{"formula": "gallium nitride", "case": "palladium on the gallium site (Pd_{Ga}), charge 0, spin 3/2, about C3v symmetry, nucleus: Ga with 4 N at 1.93 to 1.95 Å, 3.21 Å from the atom with the most spin, mean of 6 alike", "xc": "DD-PBE0 on HSE06 geometries", "⁶⁹Ga quadrupolar coupling constant C_Q [MHz]": -4.31, "∫(ρ↑ − ρ↓) dV over the atom's Voronoi cell [electrons]": 0.006}